Calculated properties

Q: What does r2SCAN with HSE06's shift give for a-P$_{11}$Se$_{89}$ (remark: a learned potential made the glass)?
A: The refractive index at 1550 nm is 2.643.

Q: What does r2SCAN with HSE06's shift give for a-Sb$_{41}$S$_{36}$Se$_{23}$ (remark: a learned potential made the glass)?
A: The refractive index at 1550 nm is 3.058.

Q: What does r2SCAN with HSE06's shift give for a-As$_{40}$Sb$_{30}$Te$_{30}$ (remark: a learned potential made the glass)?
A: The refractive index at 1550 nm is 5.301.

Q: What does r2SCAN with HSE06's shift give for amorphous Sb45Si20Te30Se5 (remark: a learned potential made the glass)?
A: The refractive index at 1550 nm is 4.699.

Q: What does r2SCAN with HSE06's shift give for a-Ge$_{20}$Se$_{55}$Te$_{25}$ (remark: a learned potential made the glass)?
A: The refractive index at 1550 nm is 2.937.

Q: What does r2SCAN with HSE06's shift give for a-As$_{18}$Te$_{57}$Se$_{13}$S$_{12}$ (remark: a learned potential made the glass)?
A: The refractive index at 1550 nm is 4.323.

Task: estimate the r2SCAN with HSE06's shift result for a-Ge$_{30}$As$_{15}$Se$_{55}$ (remark: a learned potential made the glass).
Answer: refractive index at 1550 nm 2.876

Q: What does r2SCAN with HSE06's shift give for amorphous Sb60As8S32 (remark: a learned potential made the glass)?
A: The refractive index at 1550 nm is 4.596.